Mn₄Ni₃F₁₄ (C2/m) by r2SCAN+U -> formation energy per atom -2.65 eV atom⁻¹
MgCa (Pm3̄m), ISPIN = 1 by GGA-PBE -> formation energy per atom -0.09 eV atom⁻¹
ScPtAl (P63/mmc) by r²SCAN -> formation energy per atom -1.16 eV atom⁻¹
BaKAs (P6₃/mmc) by r2SCAN+rVV10 -> formation energy per atom -0.85 eV atom⁻¹
CsCu2Cl3 (Cmcm) by r²SCAN -> formation energy per atom -1.17 eV atom⁻¹
Zn₃NiSr₆ (C2/m) by r²SCAN -> formation energy per atom -0.10 eV atom⁻¹
Si₃H₃OBr₇·2H₂O (P1) by r2SCAN+D4 -> formation energy per atom -0.89 eV atom⁻¹
trifluorophosphine sulfide (PSF₃) (P2₁/c) by r2SCAN+D3 -> formation energy per atom -2.11 eV atom⁻¹